Calculated properties

crystal & space group & case & theory & V/N [Å3/atom] \\
\hline
HfO$_{6}$ScTa & P4$_{2}$nm & +4.5% uniaxial strain along [100] & r2SCAN & 12 \\